ZrHf<sub>4</sub>Co in No. 123, using the ZrTi<sub>4</sub>Co cell parameters / r²SCAN / mean distance to the nearest neighbour 2.771 Å / mean distance from the Hf site to its 13 nearest neighbours 2.932 Å
α-Zn3P2 in P42/nmc, -1.2% uniaxial strain along [001] / PBEsol (remark: doubtful: the gap is so narrow that the bands may be inverted) / hole mass (harmonic mean over directions) 0.288 m_e